Calculated properties

formula & space group & case & functional & remark & γ$_{surf}$ [J/m2] \\
\hline
TaWMo & Fmm2 & (001) surface & r2SCAN & - & 3.03 \\
(0 1 0) BCMo$_{2}$ surface & Cmcm & - & r2SCAN & - & 2.01 \\
(3 3 $\bar{1}$) Hg$_{3}$S$_{2}$Se surface & Cc & - & r2SCAN & - & 0.23 \\
(01$\bar{1}$2) 1T-MoS$_{2}$ surface & P$\bar{3}$m1 & - & r2SCAN+rVV10 & perhaps lowered by a distortion & 0.27 \\
AgCd2AlSe4 & I-42m & (102) surface & r2SCAN+rVV10 & - & 0.53 \\
Mo3Pd2N & P4132 & (210) surface & r2SCAN & - & 2.53 \\
yttrium tin telluride Y$_{2}$SnTe$_{4}$ & C2/m & (1 0 0) surface plane & r2SCAN+rVV10 & may be polar & 0.53 \\
Sr-Mg-Zn compound Sr$_{3}$MgZn$_{3}$ & Cmcm & (0 2 1) surface plane & r2SCAN & - & 0.54 \\
Ti3Sn & Pm-3n & (210) surface & r2SCAN & - & 1.74 \\
(0 1 1) O$_{23}$Rb$_{6}$Si$_{10}$ surface & Amm2 & - & r2SCAN & may be polar & 1.24 \\
SrMgPt & Pnma & (001) surface & r2SCAN & - & 0.81 \\
TlSeS & C2 & (10-1) surface & r2SCAN+rVV10 & - & 0.28 \\